First-principles data

compound & symmetry & method & shear modulus [GPa] & Young's modulus [GPa] \\
\hline
Li4ZrNbTe2O12 & P1 & DFT (r2SCAN) & 90 & 217 \\